{"compound": "Ta4NiP", "space_group": "P4/mcc, #124", "method": "PBE", "calculated gap between occupied and unoccupied bands at the sampled k-points (may overestimate the band gap, reported as 0 below 0.1 eV) [eV]": 0.00}
{"compound": "BaLa2Fe2O7", "space_group": "I4/mmm", "method": "r2SCAN", "calculated gap between occupied and unoccupied bands at the sampled k-points (may overestimate the band gap, reported as 0 below 0.1 eV) [eV]": 1.83}
{"compound": "EuNi2Ge4", "space_group": "Fddd, #70", "method": "PBE+U", "calculated gap between occupied and unoccupied bands at the sampled k-points (may overestimate the band gap, reported as 0 below 0.1 eV) [eV]": 0.00}
{"compound": "BaCdCr4O8", "space_group": "Imm2, #44", "method": "PBE+U", "calculated gap between occupied and unoccupied bands at the sampled k-points (may overestimate the band gap, reported as 0 below 0.1 eV) [eV]": 0.62}